At the r2SCAN meta-GGA level, tetragonal Mn₅PtSn₂ [P4/mmm, tetragonal] shows a largest local moment of 4.05 μ_B, a saturation magnetization of 0.00 T, an absolute DOS spin polarization at E_F of 0.0 % and an energy advantage of parallel spin alignment over the best alternative arrangement of -134 meV per magnetic atom.

At the r²SCAN+U level, orthorhombic MnSbF₇ [Cmcm, orthorhombic] shows a largest local moment of 4.02 μ_B, a saturation magnetization of 0.00 T and an energy advantage of parallel spin alignment over the best alternative arrangement of -3.5 meV per magnetic atom.

According to r2SCAN meta-GGA, Zr6FeAl2 [P-62m] has a largest local moment of 1.42 μ_B, a saturation magnetization of 0.00 T, an absolute DOS spin polarization at E_F of 0.0 % and an energy advantage of parallel spin alignment over the best alternative arrangement of -14 meV per magnetic atom.

At the r2SCAN meta-GGA level, orthorhombic KFeNiAs₂ [Pmma, orthorhombic] shows a largest local moment of 2.96 μ_B, a saturation magnetization of 0.00 T, an absolute DOS spin polarization at E_F of 0.0 % and an energy advantage of parallel spin alignment over the best alternative arrangement of -327 meV per magnetic atom.

According to r2SCAN meta-GGA, tetragonal LuVGe [I4/mmm, tetragonal] has a largest local moment of 0.13 μ_B, a saturation magnetization of 0.10 T and an absolute DOS spin polarization at E_F of 1 %.

According to r2SCAN meta-GGA, EuMg2F6 [P4/mmm] (remark: the magnetic order is undecided) has a largest local moment of 6.84 μ_B, a saturation magnetization of 0.67 T and an energy advantage of parallel spin alignment over the best alternative arrangement of 0.0 meV per magnetic atom.

According to r²SCAN+U, tetragonal Rb₂CoPdF₆ [P4/mmm, tetragonal] has a largest local moment of 2.60 μ_B and an energy advantage of parallel spin alignment over the best alternative arrangement of -203 meV per magnetic atom.

According to r²SCAN+U, tetragonal lithium iron(III) oxide [P4/mbm, tetragonal] has a largest local moment of 3.83 μ_B, a saturation magnetization of 0.00 T and an energy advantage of parallel spin alignment over the best alternative arrangement of -266 meV per magnetic atom. In experiments on LiFeO2 (tetragonal, I41/amd), the ordered moment is 4.5 μB (for Fe, 77 K).